Calculations on TlFeMo2O8 (thallium iron molybdenum oxide) (Pnma) with derived from Berry phases for the Born charges (r²SCAN+U) yield a maximum principal-axis Born charge Z* for Mo of 4.82 e. Calculations on α-gadolinium molybdate with derived from Berry phases for the Born charges (r²SCAN+U) yield a maximum principal-axis Born charge Z* for Mo of 5.87 e.